HSE gives KBa$_{3}$Hf$_{2}$NbO$_{10}$ [Amm2] a theoretical minimum direct band gap of 2.66 eV.

r²SCAN gives the (010) face of LiTiTa$_{3}$N$_{5}$ [Cmcm] a surface energy γ of 2.34 J/m².

r²SCANh gives ThAgAsO [P4/nmm] a mean atomic volume of 18.3 Å3/atom.

HSE predicts that OsSeS [Pmn2$_{1}$] has a theoretical band gap E$_{g}$ of 0.87 eV.

a fit to the RPA's screening (on r²SCAN's bands) predicts that RaHfN$_{2}$ [P4/nmm] has a screening parameter of 1.36 Å⁻¹.

an optimally tuned hybrid with spin-orbit coupling predicts that Cu$_{2}$MgSiSe$_{3}$S [Cm] has a theoretical band gap E$_{g}$ of 2.51 eV.

r²SCAN gives the (100) face of WNi$_{9}$Zn$_{2}$ [I4/mmm] a surface energy γ of 2.41 J/m².

r²SCAN+rVV10 gives Na$_{2}$AgAs [Pnma] a mass density of 4.21 g cm⁻³, an energy relative to the most stable decomposition products of 45 meV per atom and a cohesive energy (E$_{coh}$) of 2.53 eV per atom.